| Formula | Space group | System | Method | Lowest optical phonon at the zone centre (negative if imaginary) [cm⁻¹] |
|---|---|---|---|---|
| VN | P63/mmc | -0.5% biaxial strain in the (0001) plane | PET-OMat-S (machine-learned potential) | 263.0 |